O₂Si, lattice O atom given an initial recoil energy, low-quartz structure, supercell of 180 atoms at 0 K, struck atom bound to 2 Si and launched with 13.1 eV along [-0.78 1 -0.22 -0.16], 89° from the vector to a bonded atom, O at forward distance 3.5 Å and lateral offset 0.8 Å, one simulation; PBEsol on r2SCAN geometries (remark: not checked against measurements); stored energy of the relaxed damage 7.45 eV
the reaction Ru(CH2CHCH2)2(cod)(g) + 3/2 (CH3)3CNH2(g) → Ru(s) + 37/6 CH3CHCH2(g) + 3/2 HCN(g), cod: 1,5-cyclooctadiene; CCSD(T) with measured sublimation enthalpies; 298 K reaction enthalpy 3.04 eV